{"compound": "Cs2NaInI6", "space_group": "Fm-3m, no. 225", "method": "r2SCAN+rVV10", "maximum iodine nuclear quadrupole resonance (NQR) frequency [MHz]": 198}
{"compound": "Ba2PdPoO6", "space_group": "Fm-3m, no. 225", "method": "r2SCAN", "maximum oxygen nuclear quadrupole resonance (NQR) frequency [MHz]": 2.71}